First-principles data

r2SCAN+U predicts that CuZnCoF6 [C2/c] has a Pugh ratio (K/G) of 2.73, a longitudinal elastic wave velocity (vl) of 5.23 km s⁻¹, a transverse wave speed cT of 2.60 km s⁻¹, an average speed of sound of 2.91 km s⁻¹, a Debye temp. of 385 K and a κL,min of 1.1 W/m·K. r2SCAN+U gives AgCrF4 [P21/c] a Pugh ratio (K/G) of 2.25, a longitudinal elastic wave velocity (vl) of 4.39 km s⁻¹, a transverse wave speed cT of 2.32 km s⁻¹, an average speed of sound of 2.59 km s⁻¹, a Debye temp. of 329 K and a κL,min of 0.91 W/m·K. r2SCAN+rVV10 predicts that monoclinic La6SbAs3P2 [C2/m, no. 12] (remark: metallic, and in good metals electrons carry most of the heat) has a Pugh ratio (K/G) of 1.63, a longitudinal elastic wave velocity (vl) of 4.70 km s⁻¹, a transverse wave speed cT of 2.73 km s⁻¹, an average speed of sound of 3.03 km s⁻¹, a Debye temp. of 291 K and a κL,min of 0.59 W/m·K. r2SCAN+U gives tetragonal nickel palladium fluoride (Ni2PdF6) [P4_2/mnm, no. 136] a Pugh ratio (K/G) of 3.92, a longitudinal elastic wave velocity (vl) of 5.47 km s⁻¹, a transverse wave speed cT of 2.39 km s⁻¹, an average speed of sound of 2.70 km s⁻¹, a Debye temp. of 350 K and a κL,min of 1.1 W/m·K. r2SCAN predicts that orthorhombic Rh-Sn-Bi compound Rh2SnBi [Pmc2_1, no. 26] (remark: metallic, and in good metals electrons carry most of the heat) has a Pugh ratio (K/G) of 2.38, a longitudinal elastic wave velocity (vl) of 4.20 km s⁻¹, a transverse wave speed cT of 2.18 km s⁻¹, an average speed of sound of 2.44 km s⁻¹, a Debye temp. of 270 K and a κL,min of 0.66 W/m·K. r2SCAN gives tetragonal Ti-Au-In compound Ti2AuIn [P4/mmm, no. 123] (remark: metallic, and in good metals electrons carry most of the heat) a Pugh ratio (K/G) of 2.29, a longitudinal elastic wave velocity (vl) of 4.61 km s⁻¹, a transverse wave speed cT of 2.42 km s⁻¹, an average speed of sound of 2.71 km s⁻¹, a Debye temp. of 308 K and a κL,min of 0.77 W/m·K. r2SCAN predicts that tetragonal yttrium vanadium manganese silicide (YVMnSi2) [I-4m2, no. 119] (remark: metallic, and in good metals electrons carry most of the heat) has a Pugh ratio (K/G) of 1.68, a longitudinal elastic wave velocity (vl) of 6.09 km s⁻¹, a transverse wave speed cT of 3.51 km s⁻¹, an average speed of sound of 3.90 km s⁻¹, a Debye temp. of 453 K and a κL,min of 1.1 W/m·K. r2SCAN predicts that Y2IrB6 [Pbam] (remark: metallic, and in good metals electrons carry most of the heat) has a Pugh ratio (K/G) of 1.24, a longitudinal elastic wave velocity (vl) of 7.59 km s⁻¹, a transverse wave speed cT of 4.74 km s⁻¹, an average speed of sound of 5.22 km s⁻¹, a Debye temp. of 704 K and a κL,min of 2.0 W/m·K. r2SCAN predicts that hexagonal magnesium niobium sulfide (MgNb4S8) [P6_3/mmc, no. 194] (remark: metallic, and in good metals electrons carry most of the heat) has a Pugh ratio (K/G) of 1.48, a longitudinal elastic wave velocity (vl) of 5.41 km s⁻¹, a transverse wave speed cT of 3.22 km s⁻¹, an average speed of sound of 3.57 km s⁻¹, a Debye temp. of 396 K and a κL,min of 0.92 W/m·K. r2SCAN+rVV10 gives orthorhombic Si(NH3)2F4·2NH3 [Cmce, no. 64] a Pugh ratio (K/G) of 3.45, a longitudinal elastic wave velocity (vl) of 4.29 km s⁻¹, a transverse wave speed cT of 1.96 km s⁻¹, an average speed of sound of 2.21 km s⁻¹, a Debye temp. of 323 K and a κL,min of 1.1 W/m·K. r2SCAN predicts that Hf6RhSe2 [P-62m] (remark: metallic, and in good metals electrons carry most of the heat) has a Pugh ratio (K/G) of 2.07, a longitudinal elastic wave velocity (vl) of 4.24 km s⁻¹, a transverse wave speed cT of 2.30 km s⁻¹, an average speed of sound of 2.56 km s⁻¹, a Debye temp. of 285 K and a κL,min of 0.68 W/m·K. r2SCAN gives monoclinic La-Ru-Ga compound La3Ru2Ga3 [C2/m, no. 12] (remark: metallic, and in good metals electrons carry most of the heat) a Pugh ratio (K/G) of 2.25, a longitudinal elastic wave velocity (vl) of 3.89 km s⁻¹, a transverse wave speed cT of 2.05 km s⁻¹, an average speed of sound of 2.29 km s⁻¹, a Debye temp. of 239 K and a κL,min of 0.54 W/m·K. r2SCAN gives LaRuAl11 [C2/m] (remark: metallic, and in good metals electrons carry most of the heat) a Pugh ratio (K/G) of 1.84, a longitudinal elastic wave velocity (vl) of 6.45 km s⁻¹, a transverse wave speed cT of 3.62 km s⁻¹, an average speed of sound of 4.03 km s⁻¹, a Debye temp. of 466 K and a κL,min of 1.1 W/m·K. r2SCAN gives orthorhombic strontium silver zirconium fluoride (SrAg2ZrF8) [Pmmm, no. 47] a Pugh ratio (K/G) of 3.12, a longitudinal elastic wave velocity (vl) of 4.48 km s⁻¹, a transverse wave speed cT of 2.12 km s⁻¹, an average speed of sound of 2.39 km s⁻¹, a Debye temp. of 291 K and a κL,min of 0.81 W/m·K. r2SCAN+U predicts that tetragonal FeHfSbO6 [P4_2nm, no. 102] has a Pugh ratio (K/G) of 2.05, a longitudinal elastic wave velocity (vl) of 6.97 km s⁻¹, a transverse wave speed cT of 3.79 km s⁻¹, an average speed of sound of 4.23 km s⁻¹, a Debye temp. of 556 K and a κL,min of 1.6 W/m·K. r2SCAN predicts that hexagonal niobium aluminum boride (NbAlB4) [P6/mmm, no. 191] (remark: metallic, and in good metals electrons carry most of the heat) has a Pugh ratio (K/G) of 1.26, a longitudinal elastic wave velocity (vl) of 9.73 km s⁻¹, a transverse wave speed cT of 6.04 km s⁻¹, an average speed of sound of 6.66 km s⁻¹, a Debye temp. of 958 K and a κL,min of 2.8 W/m·K. r2SCAN+rVV10 gives monoclinic CuGa2(SeO3)4 [P2_1/c, no. 14] a Pugh ratio (K/G) of 1.55, a longitudinal elastic wave velocity (vl) of 3.48 km s⁻¹, a transverse wave speed cT of 2.05 km s⁻¹, an average speed of sound of 2.27 km s⁻¹, a Debye temp. of 284 K and a κL,min of 0.74 W/m·K. r2SCAN+rVV10 predicts that triclinic C16H18O6 [P-1, no. 2] has a Pugh ratio (K/G) of 2.64, a longitudinal elastic wave velocity (vl) of 3.71 km s⁻¹, a transverse wave speed cT of 1.86 km s⁻¹, an average speed of sound of 2.09 km s⁻¹, a Debye temp. of 304 K and a κL,min of 0.99 W/m·K. r2SCAN+U gives orthorhombic barium dysprosium nickel oxide (BaDy2NiO5) [Immm, no. 71] a Pugh ratio (K/G) of 1.91, a longitudinal elastic wave velocity (vl) of 5.56 km s⁻¹, a transverse wave speed cT of 3.09 km s⁻¹, an average speed of sound of 3.44 km s⁻¹, a Debye temp. of 428 K and a κL,min of 1.1 W/m·K. r2SCAN predicts that rhombohedral Mg-Sn compound Mg9Sn5 [R-3, no. 148] (remark: metallic, and in good metals electrons carry most of the heat) has a Pugh ratio (K/G) of 1.50, a longitudinal elastic wave velocity (vl) of 4.71 km s⁻¹, a transverse wave speed cT of 2.80 km s⁻¹, an average speed of sound of 3.10 km s⁻¹, a Debye temp. of 319 K and a κL,min of 0.69 W/m·K. r2SCAN gives MgRh2IrC [P4/mmm] (remark: metallic, and in good metals electrons carry most of the heat) a Pugh ratio (K/G) of 2.12, a longitudinal elastic wave velocity (vl) of 5.89 km s⁻¹, a transverse wave speed cT of 3.17 km s⁻¹, an average speed of sound of 3.54 km s⁻¹, a Debye temp. of 445 K and a κL,min of 1.2 W/m·K. r2SCAN gives double perovskite NaBa2ReO6 a Pugh ratio (K/G) of 1.75, a longitudinal elastic wave velocity (vl) of 4.95 km s⁻¹, a transverse wave speed cT of 2.82 km s⁻¹, an average speed of sound of 3.13 km s⁻¹, a Debye temp. of 384 K and a κL,min of 1.0 W/m·K. r2SCAN predicts that tetragonal Ti5Si2Sb [I4/mcm, no. 140] (remark: metallic, and in good metals electrons carry most of the heat) has a Pugh ratio (K/G) of 1.56, a longitudinal elastic wave velocity (vl) of 6.96 km s⁻¹, a transverse wave speed cT of 4.09 km s⁻¹, an average speed of sound of 4.53 km s⁻¹, a Debye temp. of 531 K and a κL,min of 1.3 W/m·K. r2SCAN predicts that Co2Pd [Pnma] (remark: metallic, and in good metals electrons carry most of the heat) has a Pugh ratio (K/G) of 3.28, a longitudinal elastic wave velocity (vl) of 5.18 km s⁻¹, a transverse wave speed cT of 2.41 km s⁻¹, an average speed of sound of 2.71 km s⁻¹, a Debye temp. of 350 K and a κL,min of 1.0 W/m·K. r2SCAN gives tetragonal La2Ir4GeP3 [P-4m2, no. 115] (remark: metallic, and in good metals electrons carry most of the heat) a Pugh ratio (K/G) of 2.41, a longitudinal elastic wave velocity (vl) of 4.94 km s⁻¹, a transverse wave speed cT of 2.55 km s⁻¹, an average speed of sound of 2.86 km s⁻¹, a Debye temp. of 329 K and a κL,min of 0.83 W/m·K. r2SCAN gives orthorhombic La-Ni-Al compound LaNiAl3 [Pnma, no. 62] (remark: metallic, and in good metals electrons carry most of the heat) a Pugh ratio (K/G) of 1.49, a longitudinal elastic wave velocity (vl) of 5.65 km s⁻¹, a transverse wave speed cT of 3.36 km s⁻¹, an average speed of sound of 3.72 km s⁻¹, a Debye temp. of 417 K and a κL,min of 0.98 W/m·K. r2SCAN gives LiDyP4O12 [C2/c] a Pugh ratio (K/G) of 1.59, a longitudinal elastic wave velocity (vl) of 5.56 km s⁻¹, a transverse wave speed cT of 3.25 km s⁻¹, an average speed of sound of 3.61 km s⁻¹, a Debye temp. of 466 K and a κL,min of 1.3 W/m·K. r2SCAN gives cubic Hf-Zr-Ni compound HfZrNi4 [F-43m, no. 216] (remark: metallic, and in good metals electrons carry most of the heat) a Pugh ratio (K/G) of 2.15, a longitudinal elastic wave velocity (vl) of 5.45 km s⁻¹, a transverse wave speed cT of 2.92 km s⁻¹, an average speed of sound of 3.26 km s⁻¹, a Debye temp. of 406 K and a κL,min of 1.1 W/m·K. r2SCAN+rVV10 predicts that cubic potassium thioantimonite (K3SbS3) [P2_13, no. 198] has a Pugh ratio (K/G) of 1.80, a longitudinal elastic wave velocity (vl) of 3.54 km s⁻¹, a transverse wave speed cT of 2.00 km s⁻¹, an average speed of sound of 2.23 km s⁻¹, a Debye temp. of 215 K and a κL,min of 0.44 W/m·K. r2SCAN gives cubic La-Mg-Pd compound La3Mg2Pd6 [Im-3m, no. 229] (remark: metallic, and in good metals electrons carry most of the heat) a Pugh ratio (K/G) of 2.53, a longitudinal elastic wave velocity (vl) of 3.80 km s⁻¹, a transverse wave speed cT of 1.93 km s⁻¹, an average speed of sound of 2.16 km s⁻¹, a Debye temp. of 232 K and a κL,min of 0.55 W/m·K. r2SCAN gives tetragonal Ca-Zr-Pd compound CaZr4Pd5 [P4/mmm, no. 123] (remark: metallic, and in good metals electrons carry most of the heat) a Pugh ratio (K/G) of 3.64, a longitudinal elastic wave velocity (vl) of 4.29 km s⁻¹, a transverse wave speed cT of 1.92 km s⁻¹, an average speed of sound of 2.17 km s⁻¹, a Debye temp. of 240 K and a κL,min of 0.62 W/m·K. r2SCAN gives Sc2ZrTiP4 [P2/m] (remark: metallic, and in good metals electrons carry most of the heat) a Pugh ratio (K/G) of 1.55, a longitudinal elastic wave velocity (vl) of 7.38 km s⁻¹, a transverse wave speed cT of 4.35 km s⁻¹, an average speed of sound of 4.82 km s⁻¹, a Debye temp. of 549 K and a κL,min of 1.3 W/m·K.